Simulation summary

At the r2SCAN level, La3SiC2O9F3 [Amm2] (remark: doubtful: the cell and its end members may not have kept one structure) shows an energy of mixing from LaCO3F and LaSiO3F in the P-62m structure of 13.70 meV/atom.